tetragonal BaAl2Ge2 (103) surface (#139) by r²SCAN → surface energy 0.56 J/m²
hexagonal Rh6Ge4Bi (#187) by GGA-PBE → volume 15.9 Å³ per atom
tetragonal Hf2CuSb3 (110) surface (#115) by r2SCAN+rVV10 → work function 4.58 eV
tetragonal Ruddlesden-Popper Sr3Hf2O7 (001) surface by r²SCAN → ionization potential 4.60 eV
rhombohedral Zr6CI12 (#148) by r2SCAN+rVV10 → energy of formation -1.11 eV per atom
MgAgAs-type LuAuSn by r2SCAN+rVV10 → net moment 0.00 μB per atom
orthorhombic BaNiGa2 (#63) by r²SCAN → net moment 0.00 μB per atom
hexagonal AcCuPb (#194) by r²SCAN → energy of formation -0.50 eV per atom
NaMgPtSn (F-43m) by r²SCAN → net moment 0.00 μB per atom
crystal of SnS grown at anion share 1 and a temperature of 400 °C, with sodium doping of 10^18.6 per cm³ by HSE (33% exact exchange) → acceptor level 0.00140 eV
polar-phase HfO2 containing an isolated niobium atom at chemical potential Δμ(O) = −2 eV by VASP (PBEsol, Makov-Payne) → relaxation energy of the first electron 0.791 eV, optical depth of the first electron 2.18 eV, binding energy 0.000 eV
YBiCl6 (Amm2), (100) surface, against: GaAs by HSE06, with the vacuum from r2SCAN+rVV10 → ionisation energy by HSE06 7.58 eV, electron affinity by HSE06 3.52 eV
hexagonal Li3BO3 (lithium orthoborate) (#176) by HSE → theoretical band gap 7.05 eV
CsCaPt5Sb2 (P4/mmm) by r2SCAN+rVV10 → theoretical band gap 0.00 eV
LiScGeO4 (Pnma) by r²SCAN → energy of formation -2.69 eV per atom
ZnTe, doped with 10^17.5 cm⁻³ P and 10^17.5 cm⁻³ S, grown at 1000 °C with anion share 1 by our DFT code (r2SCAN) → log10 of the holes per cm³ 19.47, acceptor level 0.0447 eV, log10 of the compensating charge per cm³ 14.66, supersaturation -0.490 eV